Crystal & Symmetry & System & Functional & Remark & Result \\
\hline
NiAl & No. 221 & Re atom occupying an Al lattice site, rich limits from the elemental reference phases or the onset of spontaneous vacancy formation, neglecting secondary compound phases & optB86b-vdW on r2SCAN geometries & not checked against measurements & heat of solution of bulk rhenium at the Ni-rich limit 1.32 eV; heat of solution of bulk rhenium at the Al-rich limit 2.38 eV \\
Ni2Si & No. 62 & Ta atom occupying a Ni lattice site, most stable of the symmetry-inequivalent sites, chemical-potential limits from the pure elements or the onset of spontaneous vacancies, other compounds neglected & PBEsol on r2SCAN geometries & not checked against measurements & heat of solution of bulk tantalum at the Ni-rich limit 1.29 eV; heat of solution of bulk tantalum at the Si-rich limit 0.35 eV \\
NbAl3 & No. 139 & Ga atom occupying an Al lattice site, most stable of the symmetry-inequivalent sites & optB86b-vdW on r2SCAN geometries & not checked against measurements & dissolution energy of Ga with elemental bulk Ga and Al as reference states 0.07 eV \\
IrSi & No. 62 & Au atom occupying an Ir lattice site, rich limits from the elemental reference phases or the onset of spontaneous vacancy formation, neglecting secondary compound phases & optB86b-vdW on r2SCAN geometries & not checked against measurements & heat of solution of bulk gold at the Ir-rich limit 0.94 eV; heat of solution of bulk gold at the Si-rich limit -0.35 eV \\